compound  case  functional  remark  result
thermal ALD of Mo$_5$Si$_3$ on Si-terminated Mo$_5$Si$_3$(110) using MoCl$_4$, SiH$_4$ and H$_2$ in sequence  doses: 10 Pa for 2 s then 100 Pa for 10 s then 100 Pa for 10 s, with 5 s purges  a mean-field microkinetic model on RPBE//rev-vdW-DF2 (worse than guessing on published processes)  this model missed its lab check; some by-products' volatility is assumed; self-limited growth, off the film's composition  net Mo growth per cycle at 300 °C 2.1 atoms/nm²; net Si growth per cycle at 300 °C 4.2 atoms/nm²
thermal ALD of MoSi2 on Si-terminated hexagonal MoSi2(10-11) from Mo((CH3)3CN)2(N(CH3)2)2, then Si2Cl6, then H2  doses: 10 Pa for 2 s then 100 Pa for 10 s then 100 Pa for 10 s, with 5 s purges  a mean-field microkinetic model on r2SCAN+rVV10//rev-vdW-DF2 (worse than guessing on published processes)  this model missed its lab check; growth from the precursor alone may be false; the model has no sink for the precursor's carbon, so any that stays limits growth; some by-products' volatility is assumed; saturation is unsure, as dense layers rebuild the surface; no growth of MoSi2, with solid Si3N4 favoured; that may be false, as this functional puts deposition too far uphill  net Mo growth per cycle at 100 °C 0.00 atoms/nm²; net Si growth per cycle at 100 °C 0.00 atoms/nm²